First-principles data

Q: What does PBEsol give for the point defect Pt_Ir in Mg4IrZn (space group I4/mcm) (1 in 8)?
A: The average DOS within approximately ±0.4 eV of the Fermi level is 0.407 states/eV per atom.

Q: What does rVV10 give for Ta4Pd (space group P-1)?
A: The average DOS within approximately ±0.4 eV of the Fermi level is 0.863 states/eV per atom.

Task: estimate the PBEsol result for a RhCo2Ni(1 0 0) slab (space group I4/mmm) (5.4 Å film).
Answer: calculated VBM–CBM gap 0.00 eV

Task: estimate the PBEsol result for the point defect V_Ni^{0} in Ni2Se3 (space group R-3c) (30-atom cell).
Answer: average DOS within approximately ±0.4 eV of the Fermi level 0.602 states/eV per atom

Q: What does r²SCAN give for CoNi2AuN (space group P4/mmm)?
A: The length of lattice vector a is 3.852 Å and the c lattice constant is 3.752 Å.

Q: What does r2SCAN+D3(BJ)-ATM give for a Cs2RbNbOF5(1 0 0) slab (space group I4mm) (13.3 Å film)?
A: The E_surf is 0.35 J m⁻².

Task: estimate the BLYP result for the (100) surface of Ge5Si (space group P21) (11.8 Å film, hydrogen-capped).
Answer: CBM depth below vacuum 3.65 eV

Task: estimate the r²SCAN result for a Rb2ZnGe(0 1 0) slab (space group Cmcm) (19.6 Å film).
Answer: E_surf 0.47 J m⁻²

Task: estimate the GAM result for a FeCoPd4(1 0 1) slab (space group P4/mmm) (10.5 Å film).
Answer: magnetic moment 1.09 μB per atom

Task: estimate the vdW-DF3-opt2 result for the (100) surface of BaRh2Zn2 (space group I4/mmm) (9.0 Å film).
Answer: calculated VBM–CBM gap 0.00 eV

Task: estimate the PBEsol result for Cd substituting for Au in LaPdAuIn (space group R3m) (1 in 8).
Answer: average DOS within approximately ±0.4 eV of the Fermi level 0.549 states/eV per atom

Q: What does r2SCAN+SOC give for BaCu2Si (space group P63/mmc) (remark: doubtful: it includes the strain energy of another functional's geometry)?
A: The E_f is -0.30 eV per atom.